Simulation summary

| compound | space group | system | functional | remark | result |
|---|---|---|---|---|---|
| hexagonal W₂TaCN₂ | P6̄m2 | - | DFT (PBE) | - | formation energy from the elements -0.54 eV/atom |
| monoclinic NbLaBa₂O₆ | C2/m | -3% (100) biaxial strain | DFT (PBEsol) | doubtful | me* 0.77 m_0 |
| rhombohedral V₃Cr₄KO₁₂ | R3̄ | - | PBE+U | - | largest local magnetic moment (spin contribution) 3.110 μ_B |
| Y3Sc2Al3N8 | Cm | - | DFT (LDA) | - | formation energy from the elements -2.01 eV/atom |